Calculated properties

formula & symmetry & system & theory & result & measured \\
\hline
ordered SnS$_{0.5}$Se$_{1.5}$ & P$\bar{3}$m1, #164 & P-3m1 order with 25% unlike pairs & r2SCAN+D3(BJ) & density 5.511 g/cm³; mean distance to the nearest neighbour 2.670 Å; lattice constant a 3.785 Å; lattice constant c 24.60 Å & - \\
MoTiSTe$_{3}$ & P3m1, #156 & - & rev-vdW-DF2 & density 6.373 g/cm³; mean distance to the nearest neighbour 2.641 Å; lattice constant a 3.532 Å; lattice constant c 13.48 Å; mean distance from the Ti site to its 6 nearest neighbours 2.619 Å & - \\
BiSnCa$_{4}$ & P4mm, #99 & - & DFT-r2SCAN & density 4.044 g/cm³; mean distance to the nearest neighbour 3.212 Å; lattice constant a 4.885 Å; lattice constant c 8.396 Å; mean distance from the Sn site to its 9 nearest neighbours 3.361 Å & - \\
ZrTi$_{2}$N$_{3}$ & I4/mmm, #139 & - & DFT-PBEsol & density 6.162 g/cm³; mean distance to the nearest neighbour 2.086 Å; lattice constant a 3.079 Å; lattice constant c 13.02 Å; mean distance from the Ti site to its 6 nearest neighbours 2.168 Å & - \\
Al$_{4}$ScLuO$_{8}$ & C2/m, #12 & - & DFT-PBEsol & density 4.949 g/cm³; mean distance to the nearest neighbour 1.876 Å; lattice constant a 16.68 Å; lattice constant b 3.268 Å; lattice constant c 5.649 Å; β of the conventional cell 96.57 ° & - \\
SiSnGe$_{2}$O$_{8}$ & P2/m, #10 & - & DFT-PBEsol & density 6.000 g/cm³; mean distance to the nearest neighbour 1.867 Å; lattice constant a 4.424 Å; lattice constant b 2.924 Å; lattice constant c 8.989 Å; β of the conventional cell 90.21 ° & - \\
CuTlI$_{3}$ & P6$_{3}$/mmc, #194 & - & DFT-PBEsol & density 6.827 g/cm³; mean distance to the nearest neighbour 2.939 Å; lattice constant a 7.471 Å; lattice constant c 6.528 Å; mean distance from the Tl site to its 12 nearest neighbours 3.812 Å & - \\
Mg$_{6}$S$_{5}$Se & P3m1, #156 & - & DFT-PBEsol & density 2.308 g/cm³; mean distance to the nearest neighbour 2.457 Å; lattice constant a 4.056 Å; lattice constant c 19.44 Å; mean distance from the Mg site to its 4 nearest neighbours 2.467 Å & - \\
delafossite YCuO$_{2}$ & R$\bar{3}$m, #166 & - & DFT-r2SCAN & density 4.990 g/cm³; mean distance to the nearest neighbour 1.933 Å; lattice constant a 3.531 Å; lattice constant c 17.06 Å; mean distance from the Y site to its 6 nearest neighbours 2.282 Å & a = 3.533, c = 17.136 Å (delafossite) \\
ordered GaSn$_{0.75}$Ge$_{0.25}$ & I$\bar{4}$2m, #121 & - & DFT-PBEsol & density 6.836 g/cm³; mean distance to the nearest neighbour 2.688 Å; lattice constant a 7.574 Å; lattice constant c 5.993 Å; mean distance from the Ge site to its 10 nearest neighbours 3.116 Å & - \\
PbSi$_{4}$C$_{5}$ & R3m, #160 & - & DFT (LDA) & density 5.452 g/cm³; mean distance to the nearest neighbour 1.895 Å; lattice constant a 3.184 Å; lattice constant c 39.51 Å; mean distance from the Pb site to its 4 nearest neighbours 2.155 Å & - \\
iridium platinum ruthenium silicide Ir2PtRuSi4 & Pm, #6 & - & DFT-PBEsol & density 11.77 g/cm³; mean distance to the nearest neighbour 2.413 Å; lattice constant a 5.568 Å; lattice constant b 3.173 Å; lattice constant c 6.332 Å; β of the conventional cell 90.14 ° & - \\